Computed values

MoN on nitride planes Al·Al·Al·Al·Al·Ga·Ga·Ga on GaN at −1.2% strain, In in channel plane 2 was studied in PBEsol (remark: planes in order from the GaN), where its sheet density equals 14.9 10¹²/cm², its average barrier height equals 1.37 eV, its minimum nitride-plane buckling equals 0.58 Å, its 2DEG depth z_2DEG equals 3.64 Å and its subband spacing equals 0.939 eV.
Within r²SCAN+rVV10, Pd2Ag4Au3 (space group No. 8) is found to have a calculated density of 13.83 g/cm^3, an energy relative to the most stable decomposition products of 20 meV atom⁻¹, an atomisation energy per atom of 3.76 eV per atom and a density of states at the Fermi level of 0.28 per eV per atom.
Within r²SCAN+rVV10, the (010) surface of MgMo3S4 (space group P-1) is found to have an ionisation energy of 4.92 eV.
PbCu2O2 (space group No. 15) was studied in r²SCAN, where its total magnetic moment per atom equals 0.00 μB per atom.
Within RPBE, the Th2RuPtPb (120) surface (space group No. 26) is found to have a RPBE molecular adsorption energy of N2 of -0.43 eV.
Within LDA, TiN on nitride planes Al·Al·Al·Al·Al·Al·Al·Al·Al·Al·Al on GaN at +0% strain, In in channel plane 5 (remark: planes in order from the GaN) is found to have a sheet density of 25.6 10¹²/cm², an average barrier height of 1.94 eV, a minimum nitride-plane buckling of 0.55 Å, a 2DEG depth z_2DEG of 9.38 Å and a subband spacing of 0.838 eV.
Within r²SCAN, RbBeVO4 (space group F-43m) is found to have an enthalpy of formation of -2.68 eV per atom.
Within r²SCAN, CdSO4 (space group Cmcm) is found to have a calculated density of 4.73 g/cm^3, an energy relative to the most stable decomposition products of 6 meV atom⁻¹ and an atomisation energy per atom of 4.09 eV per atom. Experimentally, CdSO4 (orthorhombic, Pmn21) has a density of 4.69 g/cm³ (298 K).